{"compound": "Si(111), H-capped at every top Si atom, with Cl in place of 7.8 H per nm²", "system": "removal of one surface atom as SiCl4(g), 1.15 nm² cell", "method": "RPBE//r2SCAN+rVV10", "remark": "not checked against measurements; an upper bound; its electronic state is in doubt", "removal energy at the easiest site found, with any ligands taken from the surface [eV]": 4.55}
{"compound": "zinc-blende-type AlN alloyed with Ca and Ta at cation fractions of 16.7% and 8.33%, respectively", "system": "stress-free, one quasi-random Al36Ca8Ta4N48 cell", "method": "r2SCAN+rVV10", "remark": "not checked against measurements", "total energy relative to the wurtzite structure [meV per formula unit]": 116.2}